Simulation summary

| Formula | Symmetry | Case | Method | Result |
|---|---|---|---|---|
| ScVO4 | Cmcm | - | GGA-PBEsol | arithmetic mean of the Voigt and Reuss shear moduli 47.32 GPa; polycrystalline Young's modulus (Hill) 120.3 GPa; Poisson's ratio (Voigt–Reuss–Hill average) 0.271; polycrystalline longitudinal elastic wave velocity vl 6.623 km s⁻¹; transverse sound velocity vt of the polycrystalline aggregate 3.714 km s⁻¹ |
| SrCaCl4 | P4/mmm | 1 + 1 superlattice | r²SCAN | arithmetic mean of the Voigt and Reuss shear moduli 13.83 GPa; polycrystalline Young's modulus (Hill) 37.30 GPa; Poisson's ratio (Voigt–Reuss–Hill average) 0.349; polycrystalline longitudinal elastic wave velocity vl 4.617 km s⁻¹; transverse sound velocity vt of the polycrystalline aggregate 2.224 km s⁻¹; ΘD (elastic) 249.1 K |